gaseous Mo(acac)2, name: bis(acetylacetonato)molybdenum / binary-encounter-Bethe (BEB) theory on Hartree-Fock orbitals with an ωB97M-V threshold (remark: not checked against measurements; Hartree-Fock's electronic state may differ from DFT's) / Maxwellian electron-impact ionization rate coefficient at Te = 2 eV 1.2e-15 m³/s / Maxwellian electron-impact ionization rate coefficient at Te = 3 eV 7.5e-15 m³/s / Maxwellian electron-impact ionization rate coefficient at Te = 5 eV 4.2e-14 m³/s / Maxwellian electron-impact ionization rate coefficient at Te = 10 eV 2.1e-13 m³/s
wurtzite ZnO (P63mc), interstitial N, net spin 1 μB at charge +2 and 2 μB at charge +1, in a metastable form at charge +2 / HISS + one-dimensional multiphonon theory with HSE06 coupling (remark: one charge is never the lowest (negative U); from an extrapolated curve; other routes probably dominate; such values missed their lab check badly, and real capture can be far faster) / electron capture cross-section σn at room temperature via direct multiphonon emission, defect charge q = +2 before capture 4.7e-20 cm²
the aqueous cleavage of the Si-N bond of Si(OH)3-NHCH3 (a cluster model of SiCN) by HF, 3 further explicit waters, etchant at 1 mol/L, associative path / LC-ωPBE-D3(BJ)/SMD//B3LYP-D4 (remark: this method missed its lab check; ωB97M-V's Si-N barriers are far below those from measured etch rates) / Gibbs free energy barrier at 25 °C (largest rise from the reactants or any preceding minimum) 27.4 kJ/mol / lg(k/s⁻¹) per bond from Eyring theory at 25 °C and c(etchant) = 1 mol/L 8.0
amorphous MoO3 with 4.1 OH per nm² (a model of molybdenum's native oxide), carrying the product of O-H* + MoO2Cl2 → O-MoO2Cl* + HCl, reaction MoO2Cl* + H2 → (MoO2Cl·H2)* (with its H-H bond parted), slab cell with a surface area of 1.46 nm² / optB88-vdW//r2SCAN+rVV10 (remark: not checked against measurements; a structure isn't fully relaxed; one patch of a glass that a learned potential made; the path was followed in a higher electronic state; the precursor's own reaction is doubtful) / reaction barrier from the adsorbed state 1.72 eV / transition-state energy relative to the separated reactants 1.65 eV
interstitial O in amorphous Ga-Zn oxide (Ga:Zn = 1:2), at a site where it rests at charge 0 as a peroxide ion, with O bonded to Zn at 1.97 Å, Ga at 2.21 Å, Zn at 2.24 Å, and O bonded to Zn at 1.93 Å, Zn at 2.00 Å / HSE06 hybrid DFT (remark: a learned potential made the glass; not checked against measurements, and a related check on crystals missed; a single hole may be bound too weakly; one site in one model; includes a lasting rearrangement of the glass) / (2-/1-) level's depth below the conduction band minimum 1.57 eV / (2-/1-) level relative to the valence band maximum 1.19 eV
amorphous InGaZnO4, reaction In-O + H2O → In-OH + H-O of one molecule with one In-O bond, at one 2.1 Å bond picked for a low product, with the attacked In bonded to 5 O, and the leaving O to 2 In and 2 Zn at angles of 101°, 119° and 128° to the bond / PBE0-D3(BJ) on r2SCAN+rVV10 geometries (remark: a learned potential made the glass) / calculated Eg (Γ point, unreacted cell without the molecule) 3.34 eV
gaseous CH3C(NH)NH2, 10 Pa in 100 Pa of N2 / unimolecular rate theory on CCSD(T)//PBE0-D3(BJ) (remark: the same calculation in ωB97M-V missed its lab check on main-group rates; faster routes may be missing) / common logarithm of the total one-step unimolecular decomposition rate constant, in s⁻¹, at 100 °C -23.9 / common logarithm of the total one-step unimolecular decomposition rate constant, in s⁻¹, at 200 °C -16.1 / common logarithm of the total one-step unimolecular decomposition rate constant, in s⁻¹, at 300 °C -11.0 / common logarithm of the total one-step unimolecular decomposition rate constant, in s⁻¹, at 400 °C -7.4 / temperature giving a total first-order rate constant of 0.01 s⁻¹ for one-step unimolecular decomposition 635 °C
the aqueous cleavage of the Ge-H bond of Ge(GeH3)(OH)2-H (a cluster model of germanium) by F⁻, 3 further explicit waters, etchant at 1 mol/L, an alternative to the lowest path found, associative path / ωB97M-V/C-PCM//B3LYP-D4 (remark: this method missed its lab check; ωB97M-V's barriers for Ge and SiGe are far above those from measured etch rates) / Gibbs free energy barrier at 25 °C (largest rise from the reactants or any preceding minimum) 132.9 kJ/mol